Simulation summary

- a-SiO₂ slab with 4.1 surface OH per nm², reaction O-H* + MoO2Cl2 → O-MoO2Cl* + HCl at a full inhibitor layer of butanoic acid (bound by nPrCOOH + OH* → C4H7O2* + H2O; 3.4 per nm²), 1.45 nm² slab cell, gas phase at 10 Pa: transition-state theory on optB88-vdW//r²SCAN+rVV10 (remark: not checked against measurements; an unconfirmed saddle; one patch of a glass that a learned potential made; the slab has a lower form; with estimated vibrations) Arrhenius activation energy at 400 °C, relative to the adsorbed state 1.66 eV, log10 of the forward rate constant from the adsorbed state (s⁻¹) at 400 °C 0.8, base-10 logarithm of the reverse rate coefficient in s⁻¹ at 400 °C 11.8, decadic logarithm of the reaction probability per incident molecule at 400 °C -10.6